First-principles data

compound, symmetry, system, functional, remark, result
HfS2, -, 2D sheet, GGA-PBE, -, average in-plane Young's modulus Y2D 78.25 N/m
GeInSbTe4, -, "2D sheet, on the lattice of GeBiSbTe4", GGA-PBEsol, doubtful, E_vac − E_CBM 4.93 eV
Au2CuSn3, P-3m1, +1.5% uniaxial strain along [0001], GGA-PBEsol, -, mean atomic volume 21.2 Å^3/atom
ordered Mo0.5W0.5N, P-6m2, P-6m2 order with 8% unlike pairs, SevenNet-l3i5 (machine-learned potential), -, E_form -0.23 eV per atom
Li2Ag, P6/mmm, -, GGA-PBE, -, bulk modulus B0 33 GPa
YTaC2, R-3m, -, GGA-PBE, -, total density of states (TDOS) at EF 0.164 states/eV per atom; mean Fermi velocity ⟨vF⟩ 5.684 10⁵ m/s
ZrSSe, C2/m, -, HSE06@PBE, -, computed minimum direct energy gap 1.278 eV
HfSSe, P3m1, -, SevenNet-l3i5+D3(BJ) (machine-learned potential), -, frequency of the lowest Γ-point optical mode (negative values denote imaginary frequencies) 114.3 1/cm
AlBAs2, P-6m2, -, rev-vdW-DF2, -, density of states within about 0.4 eV of the Fermi energy 0.352 states/eV per atom
SnSi4, Cm, -1.2% biaxial strain in the (001) plane, GFN1-xTB (tight binding), -, mean atomic volume 23.3 Å^3/atom
GeZrO4, P2_1/c, -, rigid-ion Morse (force field), -, frequency of the lowest Γ-point optical mode (negative values denote imaginary frequencies) 166.2 1/cm
Al3PAs2, Imm2, -, GGA-PBEsol, -, mean atomic volume 22.1 Å^3/atom
MnSnSe3, R3, -, GGA-PBE, -, mean atomic volume 24.7 Å^3/atom
ordered In0.25Al0.75Sb, Amm2, "+2% uniaxial strain along [001], other dimensions held", GLLB-SC, -, direction-averaged hole mass mh (harmonic mean) 0.140 m₀
Ba3Mg2Zr3Sb10, Amm2, -, MS2, doubtful: it includes the strain energy of another functional's geometry, E_form -0.51 eV per atom
LiPtGaCl6, P-31c, -, GGA-PBEsol, "doubtful: a missing or small moment may come from starting with too little spin, or none", computed VBM–CBM gap 0.00 eV
VSnS2Se2, -, 2D sheet, GGA-PBE, -, magnetization M 0.14 μB per atom
IrMn, Cmmm, -, r²SCAN, not the ground state, theoretical density 14.27 g/cm³; average nearest-neighbour interatomic distance 2.594 Å; a 2.916 Å; unit-cell edge length b 4.598 Å; cell length c 4.290 Å; average Mn-site bond length (10 nearest neighbors) 2.710 Å
GaSBr, -, 2D sheet, LDA, -, ionization potential (IP) 6.38 eV
GdYN2, P-6m2, at 5 GPa, GGA-PBEsol, -, computed VBM–CBM gap 0.00 eV
TaW5, Cmmm, at 3 GPa, GGA-PBEsol, -, density of states within about 0.2 eV of the Fermi energy 0.402 states/eV per atom
Hf3Cu4Ge2, P-62m, +2.4% uniaxial strain along [11-20], PET-OMat-S (machine-learned potential), -, mean atomic volume 15.8 Å^3/atom
InBNSb, P3m1, -1.2% biaxial strain in the (0001) plane, LDA, -, mean atomic volume 16.3 Å^3/atom
GaAlB2N4, Cm, -, rVV10, -, computed minimum direct energy gap 4.067 eV